Calculated properties

crystal & symmetry & observed & method & ΔE$_f$ [eV atom⁻¹] \\
\hline
ScZr4B4C3 & P-3m1 & - & GGA-PBEsol & -0.9 \\
TiCo$_4$Be$_3$ & P4/mmm & - & GGA-PBEsol & -0.4 \\
Sn$_2$TeSe & P2$_1$/m & - & r²SCAN+rVV10 & -0.4 \\
Pd5SbTe4 & R-3m & - & r²SCAN & -0.3 \\
Cu2(NH3)4SO4 & I-4 & - & r²SCAN+U & -0.7 \\
AuGe$_5$Te$_4$ & R-3m & - & r²SCAN & 0.1 \\
Hf$_4$TiAl$_3$C$_7$ & P3m1 & - & r²SCAN & -0.8 \\
ZnAl$_2$SiN$_4$ & I-42m & - & r²SCAN & -1.3 \\
MoGeAs & C2/m & - & HSE & -0.2 \\
LiCu$_2$PSe$_4$ & I-4 & - & r²SCAN & -0.4 \\
ReB$_3$ & P6$_3$/mmc & - & r²SCAN & 0.0 \\
SiO$_2$ & Ibam & SiO2 (alpha quartz, P3121): formation enthalpy = -910.94 kJ/mol & r²SCAN & -3.0 \\